Computed values

KCuMn$_3$S$_4$ (Ima2) by DFT (PBE) -> maximum local magnetic moment 3.61 Bohr magnetons, magnetization 0.00 T, magnetic energy difference ΔE = E$_{other}$ − E$_{FM}$ (lowest-energy other order) -606 meV per magnetic atom
FeRuO$_4$ (I4$_1$md), double counting: following, kelvin: 600 by PBEsol+DMFT at 600 K, paramagnetic -> DMFT band gap in the paramagnetic phase 0.0 eV, largest long-lived local moment along one axis in paramagnetic DMFT 4.3 Bohr magnetons, largest single-axis instantaneous local moment from dynamical mean-field theory 4.40 Bohr magnetons